DFT results

Au₂Al (Fm-3m) by r2SCAN-L -> atomic volume 18.7 Å³/atom
LaPt2Ga (R-3m) by PBEsol -> second-order elastic constant C13 83.20 GPa, second-order elastic constant C33 133.8 GPa, second-order elastic constant C44 29.03 GPa, orientationally averaged unscreened plasma frequency 5.314 eV, ωp (basal plane) 5.811 eV, c-axis Drude plasma frequency 4.142 eV
ordered Sr₀.₅Ca₀.₅AuSb (Cm) by HSE06 -> electronic density of states near the Fermi level (within about 0.4 eV) 0.184 states/eV per atom
ZrAu (Pmma) by r2SCAN+SOC -> electronic density of states near the Fermi level (within about 0.2 eV) 0.876 states/eV per atom, mean Fermi velocity ⟨vF⟩ 3.747 10⁵ m/s
In₅GaAs₆ (P31m) by PET-OMat-S (machine-learned potential) -> E_form -0.24 eV atom⁻¹
L10 MnNi (P4/mmm) by PET-OMat-S (machine-learned potential) -> E_form -0.07 eV atom⁻¹
ordered PbGe₀.₅Sn₀.₅ (Pmm2) by HSE06 -> lowest optical phonon frequency at Γ (imaginary shown as negative) 16.74 cm-1
K₂HgSiSe₄ (I-42m) by PET-OMat-S (machine-learned potential) -> atomic volume 28.9 Å³/atom
Mg₂NiAg (P4/mmm) by PBEsol -> E_form -0.16 eV atom⁻¹
Mg₂SiTe₄ (I-42m) by r2SCAN -> computed electronic band gap 1.89 eV
Ca₂Pt₃Rh (R-3m) by HSE06 -> atomic volume 18.3 Å³/atom
ScIn2AlN4 (R-3m), +2.4% biaxial strain in the (0001) plane by OFR2 -> computed electronic band gap 1.55 eV